non-crystalline Ga-Zn oxide of metal composition Ga:Zn = 5:1, O atom (bonded to 3 Ga; 3.15 Å from the defect) at an O vacancy holding one H (charge +1; as H on metal; the missing O was bonded to 2 Ga and 1 Zn; nearest metals Ga at 2.0 Å, Ga at 2.0 Å, Zn at 2.6 Å, Ga at 3.1 Å and Ga at 3.3 Å) by r2SCAN (remark: such values missed their lab check; a learned potential made the glass) -> C_Q(¹⁷O) 4.32 MHz, quadrupole asymmetry parameter η 0.83